DFT results

a shorted capacitor of polar (Pca21) Hf0.5Zr0.5O2 (001) on Ti-ended TiN(111) and under Mo(110) (8 cation planes thick, ordered alloy, rock-salt TiN and bcc Mo strained to fit the film, abrupt single-domain model, polarization counted from cubic fluorite) was studied in r²SCAN+rVV10 (remark: not checked against measurements), where its lower principal strain of the bottom electrode to fit the film (positive if tensile) equals 1.2 %, its higher principal strain of the bottom electrode to fit the film (positive if tensile) equals 1.4 %, its lower principal strain of the top electrode to fit the film (positive if tensile) equals 0.7 % and its higher principal strain of the top electrode to fit the film (positive if tensile) equals 2.6 %.